Simulation summary

compound & space group & system & theory & remark & result \\
\hline
PbZn$_2$O$_3$ & Immm & - & HLE16 & - & computed band gap 2.71 eV \\
Mn2RuZnC & P4/mmm & - & vdW-DF2 & not the ground state; doubtful & ΔE$_f$ 0.02 eV atom⁻¹ \\
Ni7Cu2 & P-31m & - & PBEsol+DMFT & - & largest lasting magnetic moment of any d shell in the paramagnetic regime 0.320 μ_B; max. d-shell μ$_{inst}$ 1.025 μ_B; mass enhancement m*/m 2.211 \\
4Hb-TaS2 & P63/mmc & -1.5% uniaxial strain along [1-100] & r2SCAN+D3(BJ) & - & D(E) averaged from about 0.4 eV below to about 0.4 eV above E$_F$ 0.496 states/eV per atom; total energy per atom referenced to zero strain 2.554 meV atom⁻¹; axial stress under uniaxial loading (tensile positive) -2.866 GPa \\
MoRuCoSi3 & Pmm2 & - & r2SCAN & - & volume per atom 14.5 A^3/atom \\
W$_2$Ga$_3$ & P$\bar{1}$ & in the unit cell of V$_2$Ga$_3$ & r2SCAN & - & D(E) averaged from about 0.2 eV below to about 0.2 eV above E$_F$ 0.488 states/eV per atom \\
CaBi$_2$ZrO$_6$ & R3 & - & r2SCAN & - & crystal density 7.096 g/cm3; average nearest-neighbor distance 2.168 Å; unit-cell edge length a 5.930 Å; lattice parameter c 14.88 Å; average nearest-neighbor distance at the 3-coordinate Zr site 2.051 Å \\
CoNi$_7$B$_4$ & Amm2 & - & r2SCAN & - & total magnetic moment per atom 0.12 μB per atom \\
AlTaNb2W4 & C2/m & - & AM05 & - & D(E) averaged from about 0.2 eV below to about 0.2 eV above E$_F$ 0.534 states/eV per atom \\
Cu4InSn2Sb & Pmm2 & - & HSE06 & - & volume per atom 18.6 A^3/atom \\
NbIrSi & Pnma & - & r2SCAN & - & compression modulus 262 GPa \\
MgCr$_5$S$_8$ & F$\bar{4}$3m & - & r2SCAN-L & - & computed band gap 0.00 eV \\